DFT results

RaCdO2 (space group I4/mcm), (103) surface / r²SCAN / surface energy: 0.57 J m-2
Ba3PbSe4 (space group Pm-3m) / r²SCAN+rVV10 / E_form: -1.94 eV/atom